DFT results

Q: What does DFT-r2SCAN give for Sm3SbO3 (#12)?
A: The formation energy relative to the convex hull is 23 meV per atom and the DFT+SOC formation energy is -3.037 eV atom⁻¹.

Q: What does DFT-r2SCAN give for MgFe4Al8 (#139)?
A: The formation energy relative to the convex hull is 15 meV per atom.

Task: estimate the r²SCAN+rVV10 result for RbMnS2 (#15).
Answer: formation energy relative to the convex hull 59 meV per atom, cohesive energy E_c 3.75 eV atom⁻¹ and density 3.21 g/cm³

Q: What does r²SCAN+rVV10 give for Ho6CoBi2 (P-62m)?
A: The formation energy relative to the convex hull is 18 meV per atom.